Computed values

Formula; Space group; Case; Functional; Remark; Log10 of the equilibrium pairing constant (the pairs' concentration over the product of the lone atoms', all per host atom, in dilute solution at 100 °C); Log10 of the equilibrium pairing constant (the pairs' concentration over the product of the lone atoms', all per host atom, in dilute solution at 400 °C)
NiSi; Pnma, #62; As_Si–C_Ni pair with C off-center, MnP-type structure, 96-site supercell; RPBE on rescaled r2SCAN geometries; "not checked against measurements; may include binding to the vacancy beside C; the interaction reaches far, so further shells and periodic images may matter; only an order of magnitude, with no vibrational entropy"; 3.8; 2.4